bare GaAs(110), surface As atom (bonded to 3 Ga, and to Ga of the adsorbate; 0.2 Å below the adsorbate-free surface's top heavy atom) beside reacted GaMe3 (split into C2H6Ga (on As) and CH3 (on Ga)), coverage 0.74 per nm²; r2SCAN+rVV10 (remark: other products may be lower); min. As-Ga bond distance 2.42 angstrom; longest As–Ga bond length 2.55 angstrom; As(surface)-Ga(adsorbate) bond distance 2.43 angstrom